Simulation summary

A substitutional Re impurity at the Hf site (ReHf) in monoclinic hafnium dioxide (net spin 3 μB at charge 0 and 2 μB at charge -1) was studied in HISS (remark: the host also self-traps holes; such values missed their lab check), where its luminescence band width at 0 K for capture of a hole by the defect with charge -1 equals 0.55 eV.